DFT results

Formula  Case  Method  Remark  Result
α-cristobalite SiO2(101) with 4.9 single silanols per nm²  band of the bend of OH bonded to Si (mixed with the Si-O stretch of OH bonded to Si; the 2nd highest in wavenumber of 3 such; one mode per cell) at the reacting site before the step Zr-O-H* + HfCl4 → Zr-O-HfCl3* + HCl (earlier: ZrCl4 binds at O-H and loses Cl as HCl, then H2O replaces the grafted group's Cl with OH, releasing HCl (three times)), 1.6 nm² cell  PBEsol  not checked against measurements; rough, from few k-points  absolute IR intensity A per cell (E ∥ surface, both directions summed) 92 km/mol
(10-10) face of beta-Si3N4 carrying 4.5 NH2 sites and 4.5 NH sites per nm²  band of the wag of NH2 bonded to Si (mixed with the motion of the slab's own bonds; 6 modes per cell), cell area 1.3 nm²  rev-vdW-DF2  not checked against measurements; less sure, as it couples to atoms that were held  IIR per cell (E ⊥ surface) 180 km/mol
otherwise hydrogen-terminated Si(110) surface  band of the Ge-Si stretch of SiH3 bonded to Ge (one mode per cell) at the reacting site before the step SiH3* → SiH* + H2(g) (at two bonded surface atoms (Ge-SiH3 and Ge-H)), cell area 1.3 nm²  PBEsol  not checked against measurements; rough, from few k-points  absolute IR intensity A per cell (E ∥ surface, both directions summed) 1.0 km/mol
bare α-Al2O3(0001) slab  band of the antisymmetric Si-C stretch of CH3 bonded to Si (mixed with the rock of CH3 bonded to Si; skeletal bend at Si bonded to two C, N and O; the higher in wavenumber of 2 such; one mode per cell) at the reacting site after the step SiMe2(NMe2)2 → SiMe2(NMe2)* + NMe2*, cell area 1.4 nm²  rev-vdW-DF2  not checked against measurements; other bonds also changed, which the equation doesn't show; the product may have lower forms  IIR per cell (E ⊥ surface) 4.9 km/mol
aminated monoclinic HfO2(001), with 3.8 bridging NH2 and 3.8 bridging OH per nm²  band of the symmetric N-H stretch of NH2 bonded to two Hf (one mode per cell) at the reacting site before the step N-H* + SiMe3(NMe2) → N-SiMe3* + HNMe2, 1.1 nm² cell  PBEsol  not checked against measurements  IIR per cell (E ⊥ surface) 1.7 km/mol
clean Ru(0001)  band of the symmetric C-H stretch of CH3 bonded to C (2 modes per cell) at the reacting site after the step SiH3(NiPr2) → SiH3* + NiPr2*, cell area 1.0 nm²  PBEsol  not checked against measurements; the product may have lower forms  IIR per cell (E ⊥ surface) 15 km/mol
TiN(111), with a full layer of O in the places of the next N, and H on one O in three  band of the bend of OH bonded to three Ti (mixed with the symmetric Ti-O stretch of O bonded to three Ti; the higher in wavenumber of 2 such; 3 modes per cell), 0.9 nm² cell  rev-vdW-DF2  not checked against measurements; an idealized termination  IIR per cell (E ⊥ surface) 0.0 km/mol
H–Ge(111) (one Ge–H bond per surface Ge)  band of the Ge-H stretch of GeH bonded to three Ge (5 modes per cell) at the reacting site before the step Ge-H* + MoO2Cl2 → Ge-MoO2Cl* + HCl, cell area 1.2 nm²  rev-vdW-DF2  not checked against measurements  IIR per cell (E ⊥ surface) 120 km/mol
amorphous InGaZnO4 slab bearing 6.9 OH per square nanometer of surface  band of the O-H stretch of OH bonded to Ga and In (one mode per cell) at the reacting site after the step O-SiH2(NEt2)* + H2O → O-SiH2(OH)* + HNEt2 (earlier: SiH2(NEt2)2 binds at O-H and loses NEt2 as HNEt2), cell area 1.2 nm²  PBEsol  not checked against measurements; one small patch, and a learned potential made the glass; the product may have lower forms  IIR per cell (E ⊥ surface) 28 km/mol
AlN(10-10), with one NH2 on each top Al and one H on each top N  band of the antisymmetric Hf-N stretch of NH2 bonded to Hf (mixed with the torsion of NH2 bonded to Al; wag of NH2 bonded to Al; one mode per cell) at the reacting site after the step N-H* + N-Hf(NH2)3* → (N)2Hf(NH2)2* + NH3 (earlier: HfCl4 binds at N-H and loses Cl as HCl, then NH3 replaces the grafted group's Cl with NH2, releasing HCl (three times)), 0.9 nm² cell  PBEsol  not checked against measurements; the product may have lower forms  IIR per cell (E ⊥ surface) 1.2 km/mol
hydroxylated hexagonal La2O3(0001), with 10.0 OH per nm²  band of the bend of OH bonded to three La (mixed with the bend of OH bonded to two La; the 2nd highest in wavenumber of 4 such; one mode per cell) at the reacting site before the step O-H* + HfCl4 → O-HfCl3* + HCl, 1.2 nm² cell  PBEsol  not checked against measurements; one of several forms of this termination; rough, from few k-points  absolute IR intensity A per cell (E ∥ surface, both directions summed) 61 km/mol
bare Ir(111)  band of the Ir-O stretch of O bonded to Ir and Mo (2 modes per cell) at the reacting site after the step MoO2Cl2 → MoO2Cl* + Cl*, 1.0 nm² cell  r2SCAN+rVV10  not checked against measurements; the product may have lower forms  IIR per cell (E ⊥ surface) 0.6 km/mol
clean W(110)  band of the skeletal bend at C bonded to three C and Ru (the 3rd highest in wavenumber of 3 such; 2 modes per cell) at the reacting site after the step Ru(dmbd)(CO)3 → Ru(dmbd)(CO)2* + CO* (dmbd = 2,3-dimethylbutadiene), cell area 1.1 nm²  rev-vdW-DF2  not checked against measurements; the product may have lower forms  IIR per cell (E ⊥ surface) 1.1 km/mol
clean Rh(111)  band of the N-N stretch of NH2 bonded to N and Rh (mixed with the wag of NH2 bonded to N and Rh; one mode per cell) at the reacting site after the step N2H4 → NHNH2* + H* (N2H4 dissociates at a bond to H), cell area 1.0 nm²  PBEsol  not checked against measurements; the product may have lower forms  IIR per cell (E ⊥ surface) 8.1 km/mol
clean Mo(110)  band of the rock of CH3 bonded to Si (mixed with the rock of CH3 bonded to Mo and Si; the lower in wavenumber of 2 such; one mode per cell) at the reacting site after the step SiMe3(NMe2) → SiMe3* + NMe2*, cell area 1.1 nm²  rev-vdW-DF2  not checked against measurements; the product may have lower forms  IIR per cell (E ⊥ surface) 0.5 km/mol